TiReS4 (P-3m1), under 4 GPa pressure; rev-vdW-DF2; volumetric strain: -7.626 %
BaSrCo4P8 (P4/mmm), under 3 GPa pressure; r²SCAN; volumetric strain: -2.338 %